First-principles data

HSE06 run on monoclinic Ba₃Sr₃P₃ICl₂ (No. 8), under biaxial strain of -1.2% in the (001) plane finished: longest distance from Cl to its first shell of neighbours = 3.523 Å, strain normal to the (001) plane = 0.986 %